Calculated properties

Calculations on the gas-phase reaction Sn(NiPr2)4 → Sn(NHiPr)(NiPr2)3 + propene with transition-state theory on r2SCAN-D4//PBE0-D3(BJ) (remark: not checked against measurements) yield a log10 of the high-pressure rate constant in s⁻¹ (200 °C) of -14.1, a log10 of the high-pressure rate constant in s⁻¹ (300 °C) of -9.3 and a log10 of the high-pressure rate constant in s⁻¹ (400 °C) of -5.9.

Calculations on Au$_2$Si$_2$Y (space group I4/mmm) with DFT-r2SCAN (remark: not checked against measurements) yield a share of the projected density of states at the Fermi level (Y s orbitals) of 2 %, a share of the projected density of states at the Fermi level (Y p orbitals) of 1 %, a share of the projected density of states at the Fermi level (Y d orbitals) of 32 %, a share of the projected density of states at the Fermi level (Si s orbitals) of 4 %, a share of the projected density of states at the Fermi level (Si p orbitals) of 37 % and a share of the projected density of states at the Fermi level (Si d orbitals) of 1 %.

Calculations on the nickel (111) surface with adsorbed PF$_3$ (simulation cell of 0.85 nm² in the surface plane) with rev-vdW-DF2 (remark: at best metastable in rev-vdW-DF2; a forced packing, past saturation) yield a work function (7.1 per nm²) of 5.97 eV and a mean Bader charge per adsorbate (7.1 per nm²) of -0.07 e.

With DD-PBE0 on HSE06 geometries, we obtain for the aluminum-vacancy pair (AlSi–VC) in 4H-CSi (4H polytype, charge 0, spin 1/2, on the hexagonal site of C and the quasi-cubic site of Si, about Cs symmetry, nucleus: Si with 3 C at 1.87 to 1.90 Å, 3.22 Å from the atom with the most spin, mean of 2 alike) a net spin on the atom (in its Voronoi cell) of 0.099 electrons.